Simulation summary

SevenNet-0 (machine-learned potential) run on Co3Ni2AgIn2 in R3m finished: E_form = 0.21 eV per atom
PET-OMAD-S (machine-learned potential) run on AuSnSb in P-43m finished: E_form = -0.06 eV per atom
DFT-PBEsol run on CoVAl in No. 107 finished: E_form = -0.33 eV per atom
BEEF-vdW run on Hf4Co3Au in No. 6 finished: E_form = -0.36 eV per atom
hybrid DFT (HSE06) run on SbSO in No. 139 (remark: doubtful: it includes the strain energy of another functional's geometry) finished: E_form = -0.63 eV per atom
SevenNet-l3i5 (machine-learned potential) run on TiPtO4 in No. 44 finished: E_form = -1.73 eV per atom
mBEEF run on Hf2MnOs3 in No. 166 (remark: doubtful: it includes the strain energy of another functional's geometry) finished: E_form = -0.42 eV per atom
DFT (r2SCAN) run on LuGe3 in Cmcm finished: E_form = -0.41 eV per atom
DFT (r2SCAN) run on IrCu4Al5 in No. 123 finished: E_form = -0.36 eV per atom
DFT-PBEsol run on BaSr2O3 in C2/c finished: E_form = -2.72 eV per atom
WC run on PbZn4S3Se2 in No. 107 (remark: doubtful: it includes the strain energy of another functional's geometry) finished: E_form = -0.49 eV per atom
MACE-MPA-0 (machine-learned potential) run on Ag3CuAl6 in No. 156 finished: E_form = -0.01 eV per atom